Simulation summary

Compound & Space group & Method & Remark & Maximum zone-center phonon frequency (no LO-TO splitting) [cm-1] \\
\hline
MoWSiGe$_3$ & Amm2 & PET-OMAD-S (machine-learned potential) & without LO-TO splitting & 331 \\